First-principles data

We ran PBEsol on HSE06 geometries on the As_Si-Mg_Si complex in 4H-carborundum (4H polytype, charge 0, spin 1/2, on the quasi-cubic site of Si and the quasi-cubic site of Si, about C1 symmetry) and found that its integrated spin density summed over all As sites is 0.00 electrons, its integrated spin density summed over all C sites is 0.88 electrons, its integrated spin density summed over all Mg sites is 0.04 electrons and its integrated spin density summed over all Si sites is 0.07 electrons.